PbPtO4 (P2/m) by HSE06 (remark: doubtful: it includes the strain energy of another functional's geometry) → energy of formation -0.62 eV per atom
Ni6InSb (P-6m2) by r²SCAN → energy of formation -0.09 eV per atom
SnSi6C (P-42m), +2.4% biaxial strain in (001), no Poisson relaxation by HSEsol → energy relative to the unstrained cell 15.68 meV/atom, mean in-plane stress, positive in tension 5.438 GPa
SrYAgSe3 (Cmcm) by HSE12+SOC → volume 25.7 Å³ per atom
RbIrF6 (R-3m), on the lattice of KIrF6 by GGA-PBEsol → largest spin moment on one atom 0.987 μB
ZrTiNi2Ge4 (P4mm) by SCAN+rVV10 → calculated band gap 0.00 eV
BaSn3O4 (P-62c) by AK13 → hole mass (harmonic mean over directions) 1.007 m_e
zinc-blende Si0.5Ge0.5, +2.25% [110] uniaxial strain by HSE06 → density 3.858 g/cm³, mean distance to the nearest neighbour 2.405 Å, shortest distance from Ge to its first shell of neighbours 2.405 Å, longest distance from Ge to its first shell of neighbours 2.425 Å, mean transverse strain -0.427 %